Computed values

Q: What does rev-vdW-DF2//r²SCAN+rVV10 give for the reaction O-H* + HfCp2Me2 → O-Hf(C5H5)2Me* + CH4 (HfCp2Me2 = bis(cyclopentadienyl)dimethylhafnium) on methylated amorphous SiO₂ with 2.8 Si-CH₃/nm² and 1.4 OH/nm² (model of SiOCH) (surface cell area 1.45 nm²) (remark: r2SCAN+rVV10 missed its lab check on barriers; one patch of a glass that a learned potential made; the slab may have a lower form)?
A: The activation energy Ea referenced to the adsorbed state is 0.42 eV and the energy of the transition state with respect to the separated reactants is -0.25 eV.

Q: What does HSE06-D3(BJ)//r²SCAN+rVV10 give for the etch step (*Ge)(*Si)SiF2 → the surface without it + SiF2(g) (SiF2 leaving; once the site has reacted with 1 F2; Ge in place of one of the site's Si neighbours) on Si(100) 2×1 with both atoms of every dimer bearing one F (1.18 nm² supercell) (remark: r2SCAN+rVV10 missed its lab check on barriers; no saddle was found)?
A: The activation barrier is 3.12 eV and the overall activation barrier including product desorption (maximum energy increase from any state to a subsequent one) is 3.12 eV.